Computed values

ZrTi2Si2Ge in Cmmm (-0.75% uniaxial strain along [100]) was studied in GGA-PBE, where its electronic density of states near the Fermi level (within about 0.2 eV) equals 0.574 states/eV per atom, its E(ε) − E(0) equals 0.432 meV atom⁻¹ and its stress along the uniaxial loading direction (positive for tension) equals -1.038 GPa.
Within GGA-PBEsol, Cl3Li2 in No. 167 is found to have an electronic density of states near the Fermi level (within about 0.2 eV) of 1.115 states/eV per atom.
Within GGA-PBEsol, Co2GeV in No. 225 (at a pressure of 4 GPa) is found to have an electronic density of states near the Fermi level (within about 0.2 eV) of 1.241 states/eV per atom, a mean magnitude of the group velocity on the Fermi surface of 1.641 10⁵ m/s, a DOS spin polarization near EF of 15.16 % and a maximum spin magnetic moment on a single atom of 0.948 Bohr magnetons.
Co6TaW in No. 123 ((001) in-plane biaxial strain of -0.8%) was studied in rSCAN, where its electronic density of states near the Fermi level (within about 0.2 eV) equals 0.834 states/eV per atom.
Within GGA-PBEsol, an ultrathin sheet of NbS6W2 (uniaxial strain of +2.4% parallel to the shortest primitive vector) is found to have an electronic density of states near the Fermi level (within about 0.2 eV) of 0.312 states/eV per atom.
Pb2Ge2Se3Te3 in Cm (+3% uniaxial strain along [010]) was studied in DFT-LDA, where its electronic density of states near the Fermi level (within about 0.2 eV) equals 0.503 states/eV per atom, its E(ε) − E(0) equals 3.119 meV atom⁻¹ and its stress along the uniaxial loading direction (positive for tension) equals 1.107 GPa.
Within GGA-PBEsol, ordered GaP0.2Sb0.8 in No. 123 (remark: doubtful) is found to have an electronic density of states near the Fermi level (within about 0.2 eV) of 0.483 states/eV per atom.
Within GGA-PBE, Ce2Pt2CdPb in Cm (+1.5% biaxial strain in the (001) plane) (remark: doubtful: the average over energy may be far from the value at the Fermi level itself, and can even change the other way) is found to have an electronic density of states near the Fermi level (within about 0.2 eV) of 2.285 states/eV per atom and a DOS spin polarization near EF of 66.48 %.
GePt6Si2 in No. 157 was studied in WC (remark: doubtful: the cell's symmetry or starting geometry may have kept it from a lower structure), where its electronic density of states near the Fermi level (within about 0.2 eV) equals 0.182 states/eV per atom.
Within WC, C15 ScAl2 in Fd-3m is found to have an electronic density of states near the Fermi level (within about 0.2 eV) of 0.637 states/eV per atom.
Within WC, tetragonal Si2W in No. 139 ((001) in-plane biaxial strain of -1.2%) is found to have an electronic density of states near the Fermi level (within about 0.2 eV) of 0.089 states/eV per atom, an E(ε) − E(0) of 6.448 meV atom⁻¹ and a direction-averaged in-plane stress σip (positive for tension) of -6.567 GPa.
Within revPBE, a sheet of Nb2Mo2S5Se3 (+3% biaxial strain in its plane) is found to have an electronic density of states near the Fermi level (within about 0.2 eV) of 0.501 states/eV per atom.
Ti2SiGe in Pmmm (+4.5% shear strain between [010] and [001]) was studied in r²SCAN, where its electronic density of states near the Fermi level (within about 0.2 eV) equals 0.515 states/eV per atom, its E(ε) − E(0) equals -1.302 meV atom⁻¹ and its shear stress equals -0.349 GPa.
FeV in No. 221 was studied in DFT-LDA, where its electronic density of states near the Fermi level (within about 0.2 eV) equals 1.479 states/eV per atom, its mean magnitude of the group velocity on the Fermi surface equals 2.599 10⁵ m/s, its DOS spin polarization near EF equals 57.02 % and its maximum spin magnetic moment on a single atom equals 0.744 Bohr magnetons. Experiment gives it an ordered moment of 0.91 μB (for Fe, ordered alloy, average Fe moment).
Within GGA-PBE, AuCuBi in P4/nmm is found to have an electronic density of states near the Fermi level (within about 0.2 eV) of 0.365 states/eV per atom.
InBP2 in P-3m1 was studied in GGA-PBEsol, where its electronic density of states near the Fermi level (within about 0.2 eV) equals 0.342 states/eV per atom.